Q: What does r2SCAN meta-GGA give for the zirconium/cadmium sulfide (0001) contact?
A: The interface energy per unit area is -1.98 J/m^2.

Q: What does r2SCAN meta-GGA give for the TaNi$_{2}$/In$_{2}$AsP(110) contact?
A: The interface energy per unit area is 0.76 J/m^2.

Task: estimate the r2SCAN meta-GGA result for the ScGa$_{3}$/aluminum nitride (000$\bar{1}$) contact.
Answer: interface energy per unit area 1.50 J/m^2

Q: What does r2SCAN meta-GGA give for the niobium digermanide/CdZnTe$_{2}$(110) contact?
A: The interface energy per unit area is 1.52 J/m^2.

Q: What does r2SCAN meta-GGA give for the scandium diboride/β-Ga$_{2}$O$_{3}$(100) contact?
A: The interface energy per unit area is -4.89 J/m^2.

Q: What does r2SCAN meta-GGA give for the palladium hydride/3C-SiC(110) contact?
A: The interface energy per unit area is 0.49 J/m^2.

Q: What does r2SCAN meta-GGA give for TiC on Si(110)?
A: The interface energy per unit area is 0.59 J/m^2.

Task: estimate the r2SCAN meta-GGA result for the Ni$_{4}$B$_{3}$/SiGe(110) contact.
Answer: interface energy per unit area 0.77 J/m^2

Q: What does r2SCAN meta-GGA give for the platinum silicide/zinc selenide (001) contact?
A: The interface energy per unit area is 1.03 J/m^2.

Q: What does r2SCAN meta-GGA give for the diyttrium carbide/silicon(100) contact?
A: The interface energy per unit area is 0.13 J/m^2.

Task: estimate the r2SCAN meta-GGA result for the BeAu/gallium nitride (0001) contact.
Answer: interface energy per unit area 0.56 J/m^2

Task: estimate the r2SCAN meta-GGA result for the lanthanum disilicide/aluminum nitride (0001) contact.
Answer: interface energy per unit area 1.59 J/m^2